First-principles data

Pb3SSe2(0 1 0) slab (C2/c), 6.4 Å slab by r2SCAN -> average nearest-neighbour interatomic distance 2.946 Å, film thickness (nucleus to nucleus) 4.210 Å, separation of the closest pair of atoms 2.913 Å
Ga6Y(1 0 1) slab (P4/nbm), 11.6 Å slab by PBEsol -> average nearest-neighbour interatomic distance 2.547 Å, film thickness (nucleus to nucleus) 11.20 Å, separation of the closest pair of atoms 2.434 Å
Al2GaMg2(0 0 1) slab (P2/m), 13.8 Å slab by PBEsol -> average nearest-neighbour interatomic distance 2.817 Å, film thickness (nucleus to nucleus) 12.52 Å, separation of the closest pair of atoms 2.700 Å
Fe5O8, slab model of the (110) surface, ~10 Å thick, outermost O replaced by S by PBEsol -> average nearest-neighbour interatomic distance 1.900 Å, vertical height h between the lowest and highest atoms 9.733 Å, nearest-neighbour distance from a substitution site to the rest of the slab 2.163 Å
CoNi2 (Immm), (001) surface, 14.7 Å film by PBEsol -> average nearest-neighbour interatomic distance 2.403 Å, film thickness (nucleus to nucleus) 13.28 Å, separation of the closest pair of atoms 2.364 Å
Cd3O2Cl2(0 0 1) slab (P21/c), 8.9 Å slab by HSE06 -> average nearest-neighbour interatomic distance 2.250 Å, film thickness (nucleus to nucleus) 8.779 Å, separation of the closest pair of atoms 2.041 Å
Ru2YGe2(1 0 0) slab (I4/mmm), 6.3 Å slab by r2SCAN -> average nearest-neighbour interatomic distance 2.546 Å, film thickness (nucleus to nucleus) 4.385 Å, separation of the closest pair of atoms 2.364 Å
PdGeBi (C2/m), (100) surface, 8.8 Å film by r2SCAN -> average nearest-neighbour interatomic distance 2.614 Å, film thickness (nucleus to nucleus) 6.353 Å, separation of the closest pair of atoms 2.506 Å
CuPdAsO(1 0 0) slab (P4/nmm), 3.9 Å slab by r2SCAN -> average nearest-neighbour interatomic distance 2.125 Å, film thickness (nucleus to nucleus) 2.537 Å, separation of the closest pair of atoms 1.900 Å
Au4Ca3Ge2(1 1 0) slab (C2/m), 8.2 Å slab by r2SCAN -> average nearest-neighbour interatomic distance 2.708 Å, film thickness (nucleus to nucleus) 7.161 Å, separation of the closest pair of atoms 2.530 Å
GaInTi2(1 1 0) slab (P4/mmm), 8.1 Å slab by r2SCAN -> average nearest-neighbour interatomic distance 2.781 Å, film thickness (nucleus to nucleus) 6.529 Å, separation of the closest pair of atoms 2.689 Å
YCaSeS(11-20) slab (R3m), 9.9 Å slab by r2SCAN -> average nearest-neighbour interatomic distance 2.746 Å, film thickness (nucleus to nucleus) 8.246 Å, separation of the closest pair of atoms 2.637 Å
Sr4PbSe5 (I4/m), (100) surface, 19.6 Å film by HSE06 -> average nearest-neighbour interatomic distance 3.047 Å, film thickness (nucleus to nucleus) 18.88 Å, separation of the closest pair of atoms 2.885 Å
InZnPtBa(11-20) slab (R3m), 6.7 Å slab by r2SCAN -> average nearest-neighbour interatomic distance 2.752 Å, film thickness (nucleus to nucleus) 5.129 Å, separation of the closest pair of atoms 2.521 Å
Sr2P(11-20) slab (R-3m), 6.7 Å slab by r2SCAN -> average nearest-neighbour interatomic distance 2.901 Å, film thickness (nucleus to nucleus) 4.359 Å, separation of the closest pair of atoms 2.859 Å
Ga4N3P(11-20) slab (R3m), 8.3 Å slab by r2SCAN -> average nearest-neighbour interatomic distance 1.960 Å, film thickness (nucleus to nucleus) 8.157 Å, separation of the closest pair of atoms 1.844 Å
Ga3Pd, slab model of the (100) surface, ~8 Å thick, outermost Ga replaced by Al by PBEsol -> average nearest-neighbour interatomic distance 2.504 Å, vertical height h between the lowest and highest atoms 6.643 Å, nearest-neighbour distance from a substitution site to the rest of the slab 2.421 Å
Pt5Ti(1 0 0) slab (Cmmm), 7.7 Å slab by r2SCAN -> average nearest-neighbour interatomic distance 2.641 Å, film thickness (nucleus to nucleus) 5.718 Å, separation of the closest pair of atoms 2.600 Å
AlInPSb(11-20) slab (R3m), 8.4 Å slab by r2SCAN -> average nearest-neighbour interatomic distance 2.530 Å, film thickness (nucleus to nucleus) 7.808 Å, separation of the closest pair of atoms 2.313 Å
strontium tungsten oxide(0 1 0) slab (Cmc21), 14.5 Å slab by PBEsol -> average nearest-neighbour interatomic distance 1.967 Å, film thickness (nucleus to nucleus) 12.76 Å, separation of the closest pair of atoms 1.780 Å
Co2CrGe Heusler alloy(1 1 0) slab, 8.0 Å slab by PBEsol -> average nearest-neighbour interatomic distance 2.367 Å, film thickness (nucleus to nucleus) 6.168 Å, separation of the closest pair of atoms 2.273 Å
Zr6N5(1 1 0) slab (C2/m), 9.3 Å slab by r2SCAN -> average nearest-neighbour interatomic distance 2.167 Å, film thickness (nucleus to nucleus) 8.257 Å, separation of the closest pair of atoms 2.076 Å
Ni5Si, slab model of the (010) surface, ~11 Å thick, outermost Ni replaced by Co by PBEsol -> average nearest-neighbour interatomic distance 2.379 Å, vertical height h between the lowest and highest atoms 9.585 Å, nearest-neighbour distance from a substitution site to the rest of the slab 2.336 Å
MgIrZn (I4mm), (110) surface, 13.3 Å film by r2SCAN -> average nearest-neighbour interatomic distance 2.580 Å, film thickness (nucleus to nucleus) 11.51 Å, separation of the closest pair of atoms 2.460 Å